{"compound": "Ga2Te3", "system": "2D sheet, in the unit cell of In2Te3", "method": "r2SCAN", "DOS within ~0.2 eV of EF [states/eV per atom]": 0.620}
{"compound": "TaAs", "space_group": "P63/mmc", "method": "PW91", "DOS within ~0.2 eV of EF [states/eV per atom]": 0.314, "⟨vF⟩ [10⁵ m/s]": 3.474}
{"compound": "AuTlTe2", "space_group": "I-4m2", "system": "in the unit cell of AgTlTe2", "method": "r2SCAN+rVV10", "remark": "doubtful", "DOS within ~0.2 eV of EF [states/eV per atom]": 0.410}
{"compound": "CoPtSi2", "space_group": "Pmc21", "system": "+1.5% biaxial strain in the (001) plane", "method": "PBEsol", "DOS within ~0.2 eV of EF [states/eV per atom]": 0.193, "E(ε) − E(0) [meV per atom]": 5.500, "mean biaxial stress (tension positive) [GPa]": 4.714}
{"compound": "PtPdSi", "space_group": "P3m1", "method": "vdW-DF2", "DOS within ~0.2 eV of EF [states/eV per atom]": 0.272}
{"compound": "CuO", "space_group": "P42/mmc", "method": "LDA", "DOS within ~0.2 eV of EF [states/eV per atom]": 0.540, "⟨vF⟩ [10⁵ m/s]": 3.063}
{"compound": "NaLiNb2Se6", "space_group": "R32", "system": "at 6 GPa", "method": "r2SCAN", "remark": "doubtful", "DOS within ~0.2 eV of EF [states/eV per atom]": 0.156}
{"compound": "HfZrTiTe6", "space_group": "P3m1", "system": "+1.5% biaxial strain in (0001), no Poisson relaxation", "method": "LDA", "DOS within ~0.2 eV of EF [states/eV per atom]": 0.389}
{"compound": "Hg2NF", "space_group": "R3m", "method": "r2SCAN", "DOS within ~0.2 eV of EF [states/eV per atom]": 0.265, "⟨vF⟩ [10⁵ m/s]": 2.758}
{"compound": "Cu6ZnGe", "space_group": "P-6m2", "system": "uniaxially strained by +2% along [0001]", "method": "PBE", "DOS within ~0.2 eV of EF [states/eV per atom]": 0.300}
{"compound": "YMn2Ge2C", "space_group": "P4/mmm", "system": "+0.75% shear, axes [100] and [001]", "method": "PBE", "DOS within ~0.2 eV of EF [states/eV per atom]": 0.636, "spin polarization around the Fermi energy [%]": -21.97, "maximum spin magnetic moment on a single atom [μ_B]": 0.631, "E(ε) − E(0) [meV per atom]": 0.197, "shearing stress (τ) [GPa]": 0.594}
{"compound": "IrRu3Si4", "space_group": "Pm", "method": "r2SCAN", "DOS within ~0.2 eV of EF [states/eV per atom]": 0.445}
{"compound": "HfZrN2", "space_group": "P-6m2", "method": "WC", "DOS within ~0.2 eV of EF [states/eV per atom]": 0.254}
{"compound": "ordered NiGe0.25Si0.75", "space_group": "Pm", "system": "(001) biaxial strain, ε = -3%", "method": "RPBE", "DOS within ~0.2 eV of EF [states/eV per atom]": 0.307}
{"compound": "Ti2IrCu", "space_group": "P4/mmm", "method": "WC", "DOS within ~0.2 eV of EF [states/eV per atom]": 0.911, "⟨vF⟩ [10⁵ m/s]": 2.108}
{"compound": "In2AlBC2", "space_group": "P-6m2", "system": "under 2 GPa", "method": "PBE", "DOS within ~0.2 eV of EF [states/eV per atom]": 0.361}
{"compound": "Pt4SiPb3", "space_group": "Pm", "system": "in the unit cell of Pt4SiGe3", "method": "r2SCAN", "DOS within ~0.2 eV of EF [states/eV per atom]": 0.202}
{"compound": "RuCo3GeSi3", "space_group": "R3", "system": "(0001) biaxial strain, ε = +1.5%", "method": "LDA", "DOS within ~0.2 eV of EF [states/eV per atom]": 0.762, "spin polarization around the Fermi energy [%]": -18.57, "maximum spin magnetic moment on a single atom [μ_B]": 0.156}
{"compound": "ordered Hf0.5Zr0.5C", "space_group": "P4/mmm", "system": "uniaxially strained by -3.6% along [001]", "method": "PBEsol", "DOS within ~0.2 eV of EF [states/eV per atom]": 0.133, "E(ε) − E(0) [meV per atom]": 27.68, "uniaxial tensile stress (negative in compression) [GPa]": -20.84}
{"compound": "Sn2GeSi", "space_group": "P3m1", "system": "+3% uniaxial strain along [0001]", "method": "PBE", "DOS within ~0.2 eV of EF [states/eV per atom]": 0.271, "⟨vF⟩ [10⁵ m/s]": 4.787, "uniaxial tensile stress (negative in compression) [GPa]": 2.268}
{"compound": "Ti4C3N", "space_group": "Pm-3m", "method": "LDA", "DOS within ~0.2 eV of EF [states/eV per atom]": 0.218, "Hill shear modulus [GPa]": 215.5, "VRH Young's modulus [GPa]": 518.7, "elastic tensor component C11 [GPa]": 617.3, "elastic tensor component C12 [GPa]": 128.9, "elastic tensor component C44 [GPa]": 198.2}
{"compound": "NbWMo2", "space_group": "P2/m", "method": "PBE", "DOS within ~0.2 eV of EF [states/eV per atom]": 0.469, "⟨vF⟩ [10⁵ m/s]": 7.183}
{"compound": "AgIn", "space_group": "C2/m", "system": "(001) biaxial strain, ε = +3%", "method": "PBEsol", "DOS within ~0.2 eV of EF [states/eV per atom]": 0.341, "⟨vF⟩ [10⁵ m/s]": 11.79, "mean biaxial stress (tension positive) [GPa]": 2.353}
{"compound": "ordered AgAsS1.5Te1.5", "space_group": "Cm", "system": "+1% biaxial strain in (001), no Poisson relaxation", "method": "PBE", "DOS within ~0.2 eV of EF [states/eV per atom]": 0.344, "E(ε) − E(0) [meV per atom]": 0.346, "mean biaxial stress (tension positive) [GPa]": 0.314}